Simulation summary

| Compound | Symmetry | Case | Theory | Remark | Result |
|---|---|---|---|---|---|
| La14Bi4O12S15 | C2/m, monoclinic | - | r2SCAN+rVV10 | - | formation energy -2.69 eV/atom |
| CsB4O6 | P21/c | - | r2SCAN | - | bulk modulus 28 GPa |
| V5O12 | C2, monoclinic | - | r2SCAN+U | - | shear modulus 26 GPa; Young's modulus 66 GPa |
| Ca9Nb2O9 | I4/mmm, tetragonal | (001) surface plane | r2SCAN | - | surface energy 0.75 J/m2 |
| Tl31Ga(P2O7)8 | P3, trigonal | no spin | r2SCAN | - | formation energy -1.78 eV/atom |
| ZnGaIr4Te4 | P-3m1 | - | r2SCAN | - | bulk modulus 45 GPa |
| TaPd5Te | P4/mmm | (001) surface | r2SCAN | on (001), next to Pd | barrier to splitting gaseous H2S in r2SCAN 0.49 eV; barrier to splitting adsorbed H2S in r2SCAN 0.65 eV; transition-state energy for splitting H2S in r2SCAN 0.49 eV; energy of H2S's fragments side by side in r2SCAN 0.23 eV |
| LiCu2NbS4 | P31, trigonal | - | r2SCAN | - | formation energy -0.91 eV/atom |
| Y4Hf6Ga2N5 | C2/m, monoclinic | - | PBEsol | - | shear modulus 93 GPa; Young's modulus 230 GPa |
| Mo2Tc2C3 | P63/mmc, hexagonal | (0001) surface plane | PBEsol | - | work function 4.46 eV |
| MgHfN2 | P3m1 | (01-13) surface | r2SCAN | may be polar | surface energy 1.91 J/m2 |
| Nb12BeAl4BC6 | P-6, hexagonal | - | r2SCAN | - | lowest optical vibration at Γ -137 cm⁻¹; highest vibration at Γ, without the longitudinal shift 659 cm⁻¹ |
| double perovskite La2MgTiO6 | - | interstitial silver atom | the study of a defect (r2SCAN, against HSE06's band edges) | - | defect's formation energy in mid-gap, under the growth that favours it 5.64 eV; mid-gap cost of interstitial Ag from its element 5.64 eV |
| Pa3HfCu2Au6 | P6/mmm, hexagonal | neutral copper vacancy defect | r2SCAN | - | change of the net moment by a vacancy -0.41 μB |
| Ca4TiSn3O12 | P-1, triclinic | - | r2SCAN | - | calculated band gap 3.73 eV |
| CoPdO2 delafossite | - | (01-12) surface plane, slab: large | r2SCAN | - | adsorption energy of H2O by r2SCAN -0.98 eV; adsorption energy of NH3 by r2SCAN -1.40 eV; adsorption energy of H2O less that of NH3 by r2SCAN 0.42 eV |